When Nb2Cu (Fmmm) is calculated with DFT-r2SCAN, the r2SCAN resistivity of a square wire of width 8 nm at room temperature, including any spin-orbit correction is 21.4 μΩ-cm, the Drude momentum relaxation time of electrons at room temperature in r2SCAN, with any spin-orbit coupling correction included is 7.2 fs, the r2SCAN Ziman electron-phonon resistivity at 77 K, SOC-corrected where applicable is 2.80 μΩ-cm, the plasma frequency (r2SCAN, with any SOC correction) is 5.99 eV, the temperature coefficient of the phonon-limited resistivity at room temperature (r2SCAN, with any spin-orbit correction) is 0.365 % per K and the ratio of the largest to the smallest principal resistivity is 2.13.
When rammelsbergite (NiAs2) is calculated with DFT-r2SCAN, the r2SCAN resistivity of a square wire of width 8 nm at room temperature, including any spin-orbit correction is 27.7 μΩ-cm, the Drude momentum relaxation time of electrons at room temperature in r2SCAN, with any spin-orbit coupling correction included is 18.0 fs, the r2SCAN Ziman electron-phonon resistivity at 77 K, SOC-corrected where applicable is 2.12 μΩ-cm, the plasma frequency (r2SCAN, with any SOC correction) is 4.12 eV, the temperature coefficient of the phonon-limited resistivity at room temperature (r2SCAN, with any spin-orbit correction) is 0.375 % per K and the ratio of worst-direction to best-direction resistivity in r2SCAN, after any SOC correction is 1.28.
We ran DFT-r2SCAN on BaRh2B2 (I4/mmm) and found that its r2SCAN resistivity of a square wire of width 8 nm at room temperature, including any spin-orbit correction is 38.1 μΩ-cm, its Drude momentum relaxation time of electrons at room temperature in r2SCAN, with any spin-orbit coupling correction included is 20.0 fs, its r2SCAN Ziman electron-phonon resistivity at 77 K, SOC-corrected where applicable is 2.82 μΩ-cm, its plasma frequency (r2SCAN, with any SOC correction) is 3.13 eV, its temperature coefficient of the phonon-limited resistivity at room temperature (r2SCAN, with any spin-orbit correction) is 0.428 % per K and its ratio of the largest to the smallest principal resistivity is 2.38.
We ran DFT-r2SCAN on BaSrCuSi (R3m) and found that its r2SCAN resistivity of a square wire of width 8 nm at room temperature, including any spin-orbit correction is 54.0 μΩ-cm, its Drude relaxation time at room temperature is 14.4 fs, its r2SCAN Ziman electron-phonon resistivity at 77 K, SOC-corrected where applicable is 7.59 μΩ-cm, its plasma energy ħω_p (r2SCAN) is 2.79 eV, its temperature coefficient of the phonon-limited resistivity at room temperature (r2SCAN, with any spin-orbit correction) is 0.359 % per K and its ratio of worst-direction to best-direction resistivity in r2SCAN, after any SOC correction is 3.16.
When ZrNb2C2 (Immm) is calculated with DFT-r2SCAN, the r2SCAN resistivity of a square wire of width 8 nm at room temperature, including any spin-orbit correction is 21.1 μΩ-cm, the Drude momentum relaxation time of electrons at room temperature in r2SCAN, with any spin-orbit coupling correction included is 16.5 fs, the r2SCAN Ziman electron-phonon resistivity at 77 K, SOC-corrected where applicable is 1.69 μΩ-cm, the plasma frequency (r2SCAN, with any SOC correction) is 4.10 eV, the temperature coefficient of the phonon-limited resistivity at room temperature is 0.443 % per K and the ratio of worst-direction to best-direction resistivity in r2SCAN, after any SOC correction is 3.60.
When NbSiAs (P4/nmm) is calculated with DFT-r2SCAN, the r2SCAN resistivity of a square wire of width 8 nm at room temperature, including any spin-orbit correction is 82.6 μΩ-cm, the Drude momentum relaxation time of electrons at room temperature in r2SCAN, with any spin-orbit coupling correction included is 26.2 fs, the r2SCAN Ziman electron-phonon resistivity at 77 K, SOC-corrected where applicable is 5.27 μΩ-cm, the plasma frequency (r2SCAN, with any SOC correction) is 2.13 eV, the temperature coefficient of the phonon-limited resistivity at room temperature (r2SCAN, with any spin-orbit correction) is 0.381 % per K and the ratio of the largest to the smallest principal resistivity is 1.39.
We ran DFT-r2SCAN on KCa3Pd8 (R3m) and found that its r2SCAN resistivity of a square wire of width 8 nm at room temperature, including any spin-orbit correction is 45.7 μΩ-cm, its Drude relaxation time at room temperature is 22.68 fs, its r2SCAN Ziman electron-phonon resistivity at 77 K, SOC-corrected where applicable is 4.59 μΩ-cm, its plasma energy ħω_p (r2SCAN) is 3.12 eV, its temperature coefficient of the phonon-limited resistivity at room temperature (r2SCAN, with any spin-orbit correction) is 0.344 % per K and its ratio of worst-direction to best-direction resistivity in r2SCAN, after any SOC correction is 1.16.
We ran DFT-r2SCAN on ScTi2N3 (Immm) and found that its r2SCAN resistivity of a square wire of width 8 nm at room temperature, including any spin-orbit correction is 25.3 μΩ-cm, its Drude momentum relaxation time of electrons at room temperature in r2SCAN, with any spin-orbit coupling correction included is 6.9 fs, its r2SCAN Ziman electron-phonon resistivity at 77 K, SOC-corrected where applicable is 1.28 μΩ-cm, its plasma frequency (r2SCAN, with any SOC correction) is 6.08 eV, its temperature coefficient of the phonon-limited resistivity at room temperature (r2SCAN, with any spin-orbit correction) is 0.454 % per K and its ratio of worst-direction to best-direction resistivity in r2SCAN, after any SOC correction is 1.30.
We ran DFT-r2SCAN on In2S (R-3m) and found that its r2SCAN resistivity of a square wire of width 8 nm at room temperature, including any spin-orbit correction is 91.7 μΩ-cm, its Drude momentum relaxation time of electrons at room temperature in r2SCAN, with any spin-orbit coupling correction included is 4.6 fs, its r2SCAN Ziman electron-phonon resistivity at 77 K, SOC-corrected where applicable is 15.05 μΩ-cm, its plasma energy ħω_p (r2SCAN) is 3.81 eV, its temperature coefficient of the phonon-limited resistivity at room temperature (r2SCAN, with any spin-orbit correction) is 0.345 % per K and its ratio of worst-direction to best-direction resistivity in r2SCAN, after any SOC correction is 1.30.
We ran DFT-r2SCAN on V2GeC MAX phase and found that its r2SCAN resistivity of a square wire of width 8 nm at room temperature, including any spin-orbit correction is 42.9 μΩ-cm, its Drude momentum relaxation time of electrons at room temperature in r2SCAN, with any spin-orbit coupling correction included is 9.7 fs, its r2SCAN Ziman electron-phonon resistivity at 77 K, SOC-corrected where applicable is 2.34 μΩ-cm, its plasma frequency (r2SCAN, with any SOC correction) is 4.18 eV, its temperature coefficient of the phonon-limited resistivity at room temperature (r2SCAN, with any spin-orbit correction) is 0.449 % per K and its ratio of worst-direction to best-direction resistivity in r2SCAN, after any SOC correction is 1.10.
We ran DFT-r2SCAN on Sc3Mg2Pd3 (P63/mcm) and found that its r2SCAN resistivity of a square wire of width 8 nm at room temperature, including any spin-orbit correction is 75.4 μΩ-cm, its Drude momentum relaxation time of electrons at room temperature in r2SCAN, with any spin-orbit coupling correction included is 7.8 fs, its r2SCAN Ziman electron-phonon resistivity at 77 K, SOC-corrected where applicable is 13.13 μΩ-cm, its plasma frequency (r2SCAN, with any SOC correction) is 2.95 eV, its temperature coefficient of the phonon-limited resistivity at room temperature (r2SCAN, with any spin-orbit correction) is 0.354 % per K and its ratio of worst-direction to best-direction resistivity in r2SCAN, after any SOC correction is 1.31.
When YNiRh2Si2 (Imma) is calculated with DFT-r2SCAN, the r2SCAN resistivity of a square wire of width 8 nm at room temperature, including any spin-orbit correction is 42.2 μΩ-cm, the Drude momentum relaxation time of electrons at room temperature in r2SCAN, with any spin-orbit coupling correction included is 25.7 fs, the r2SCAN Ziman electron-phonon resistivity at 77 K, SOC-corrected where applicable is 2.87 μΩ-cm, the plasma frequency (r2SCAN, with any SOC correction) is 3.00 eV, the temperature coefficient of the phonon-limited resistivity at room temperature (r2SCAN, with any spin-orbit correction) is 0.381 % per K and the ratio of worst-direction to best-direction resistivity in r2SCAN, after any SOC correction is 1.13.
We ran DFT-r2SCAN on Ti5Si3 (P63/mcm) and found that its r2SCAN resistivity of a square wire of width 8 nm at room temperature, including any spin-orbit correction is 38.5 μΩ-cm, its Drude momentum relaxation time of electrons at room temperature in r2SCAN, with any spin-orbit coupling correction included is 16.2 fs, its r2SCAN Ziman electron-phonon resistivity at 77 K, SOC-corrected where applicable is 4.91 μΩ-cm, its plasma frequency (r2SCAN, with any SOC correction) is 2.56 eV, its temperature coefficient of the phonon-limited resistivity at room temperature is 0.392 % per K and its ratio of worst-direction to best-direction resistivity in r2SCAN, after any SOC correction is 2.08.
We ran DFT-r2SCAN on ScTiN2 (R-3m) and found that its r2SCAN resistivity of a square wire of width 8 nm at room temperature, including any spin-orbit correction is 28.8 μΩ-cm, its Drude relaxation time at room temperature is 9.7 fs, its r2SCAN Ziman electron-phonon resistivity at 77 K, SOC-corrected where applicable is 0.74 μΩ-cm, its plasma energy ħω_p (r2SCAN) is 5.74 eV, its temperature coefficient of the phonon-limited resistivity at room temperature (r2SCAN, with any spin-orbit correction) is 0.489 % per K and its ratio of worst-direction to best-direction resistivity in r2SCAN, after any SOC correction is 1.07.
We ran DFT-r2SCAN on SmNi4As2 (P42/mnm) and found that its r2SCAN resistivity of a square wire of width 8 nm at room temperature, including any spin-orbit correction is 37.9 μΩ-cm, its Drude momentum relaxation time of electrons at room temperature in r2SCAN, with any spin-orbit coupling correction included is 14.2 fs, its r2SCAN Ziman electron-phonon resistivity at 77 K, SOC-corrected where applicable is 6.83 μΩ-cm, its plasma frequency (r2SCAN, with any SOC correction) is 2.76 eV, its temperature coefficient of the phonon-limited resistivity at room temperature (r2SCAN, with any spin-orbit correction) is 0.363 % per K and its ratio of the largest to the smallest principal resistivity is 2.11.
When NbVB3 (Cmcm) is calculated with DFT-r2SCAN, the r2SCAN resistivity of a square wire of width 8 nm at room temperature, including any spin-orbit correction is 23.2 μΩ-cm, the Drude momentum relaxation time of electrons at room temperature in r2SCAN, with any spin-orbit coupling correction included is 12.4 fs, the r2SCAN Ziman electron-phonon resistivity at 77 K, SOC-corrected where applicable is 0.93 μΩ-cm, the plasma frequency (r2SCAN, with any SOC correction) is 4.84 eV, the temperature coefficient of the phonon-limited resistivity at room temperature (r2SCAN, with any spin-orbit correction) is 0.467 % per K and the ratio of worst-direction to best-direction resistivity in r2SCAN, after any SOC correction is 1.53.
When TiO (P-62m) is calculated with DFT-r2SCAN, the r2SCAN resistivity of a square wire of width 8 nm at room temperature, including any spin-orbit correction is 68.5 μΩ-cm, the Drude momentum relaxation time of electrons at room temperature in r2SCAN, with any spin-orbit coupling correction included is 53.1 fs, the r2SCAN Ziman electron-phonon resistivity at 77 K, SOC-corrected where applicable is 1.67 μΩ-cm, the plasma frequency (r2SCAN, with any SOC correction) is 1.92 eV, the temperature coefficient of the phonon-limited resistivity at room temperature (r2SCAN, with any spin-orbit correction) is 0.454 % per K and the ratio of the largest to the smallest principal resistivity is 1.14.
We ran DFT-r2SCAN on Mg2Zr (C2/m) and found that its r2SCAN resistivity of a square wire of width 8 nm at room temperature, including any spin-orbit correction is 49.8 μΩ-cm, its Drude momentum relaxation time of electrons at room temperature in r2SCAN, with any spin-orbit coupling correction included is 11.7 fs, its r2SCAN Ziman electron-phonon resistivity at 77 K, SOC-corrected where applicable is 5.92 μΩ-cm, its plasma frequency (r2SCAN, with any SOC correction) is 3.38 eV, its temperature coefficient of the phonon-limited resistivity at room temperature is 0.361 % per K and its ratio of worst-direction to best-direction resistivity in r2SCAN, after any SOC correction is 1.21.
When CaNiIn2 (Cmcm) is calculated with DFT-r2SCAN, the r2SCAN resistivity of a square wire of width 8 nm at room temperature, including any spin-orbit correction is 21.6 μΩ-cm, the Drude relaxation time at room temperature is 15.2 fs, the r2SCAN Ziman electron-phonon resistivity at 77 K, SOC-corrected where applicable is 2.75 μΩ-cm, the plasma energy ħω_p (r2SCAN) is 4.65 eV, the temperature coefficient of the phonon-limited resistivity at room temperature (r2SCAN, with any spin-orbit correction) is 0.351 % per K and the ratio of worst-direction to best-direction resistivity in r2SCAN, after any SOC correction is 2.41.
We ran DFT-r2SCAN on Sc3Se4 (Cmmm) and found that its r2SCAN resistivity of a square wire of width 8 nm at room temperature, including any spin-orbit correction is 48.1 μΩ-cm, its Drude momentum relaxation time of electrons at room temperature in r2SCAN, with any spin-orbit coupling correction included is 14.8 fs, its r2SCAN Ziman electron-phonon resistivity at 77 K, SOC-corrected where applicable is 3.59 μΩ-cm, its plasma frequency (r2SCAN, with any SOC correction) is 3.40 eV, its temperature coefficient of the phonon-limited resistivity at room temperature (r2SCAN, with any spin-orbit correction) is 0.373 % per K and its ratio of worst-direction to best-direction resistivity in r2SCAN, after any SOC correction is 1.12.
When Zr2AlN (P63/mmc) is calculated with DFT-r2SCAN, the r2SCAN resistivity of a square wire of width 8 nm at room temperature, including any spin-orbit correction is 37.7 μΩ-cm, the Drude relaxation time at room temperature is 11.9 fs, the r2SCAN Ziman electron-phonon resistivity at 77 K, SOC-corrected where applicable is 2.69 μΩ-cm, the plasma energy ħω_p (r2SCAN) is 4.08 eV, the temperature coefficient of the phonon-limited resistivity at room temperature (r2SCAN, with any spin-orbit correction) is 0.401 % per K and the ratio of worst-direction to best-direction resistivity in r2SCAN, after any SOC correction is 1.34.
We ran DFT-r2SCAN on Ti4MoN4 (I4/m) and found that its r2SCAN resistivity of a square wire of width 8 nm at room temperature, including any spin-orbit correction is 38.8 μΩ-cm, its Drude momentum relaxation time of electrons at room temperature in r2SCAN, with any spin-orbit coupling correction included is 11.5 fs, its r2SCAN Ziman electron-phonon resistivity at 77 K, SOC-corrected where applicable is 2.49 μΩ-cm, its plasma frequency (r2SCAN, with any SOC correction) is 3.66 eV, its temperature coefficient of the phonon-limited resistivity at room temperature (r2SCAN, with any spin-orbit correction) is 0.443 % per K and its ratio of the largest to the smallest principal resistivity is 2.73.
When V7Pd (I4/mmm) is calculated with DFT-r2SCAN, the r2SCAN resistivity of a square wire of width 8 nm at room temperature, including any spin-orbit correction is 33.3 μΩ-cm, the Drude momentum relaxation time of electrons at room temperature in r2SCAN, with any spin-orbit coupling correction included is 10.0 fs, the r2SCAN Ziman electron-phonon resistivity at 77 K, SOC-corrected where applicable is 2.67 μΩ-cm, the plasma frequency (r2SCAN, with any SOC correction) is 4.37 eV, the temperature coefficient of the phonon-limited resistivity at room temperature (r2SCAN, with any spin-orbit correction) is 0.388 % per K and the ratio of worst-direction to best-direction resistivity in r2SCAN, after any SOC correction is 1.48.
We ran DFT-r2SCAN on CsCl-type MgAg and found that its r2SCAN resistivity of a square wire of width 8 nm at room temperature, including any spin-orbit correction is 12.7 μΩ-cm, its Drude momentum relaxation time of electrons at room temperature in r2SCAN, with any spin-orbit coupling correction included is 17.6 fs, its r2SCAN Ziman electron-phonon resistivity at 77 K, SOC-corrected where applicable is 0.72 μΩ-cm, its plasma frequency (r2SCAN, with any SOC correction) is 8.63 eV, its temperature coefficient of the phonon-limited resistivity at room temperature (r2SCAN, with any spin-orbit correction) is 0.353 % per K and its ratio of the largest to the smallest principal resistivity is 1.00.